First-principles data

Crystal & Symmetry & Functional & Density of states within about 0.2 eV of the Fermi level [states/eV per atom] & Mean Fermi velocity [10⁵ m/s] \\
\hline
Ag3Au & Fm-3m & PBE & 0.280 & 12.40 \\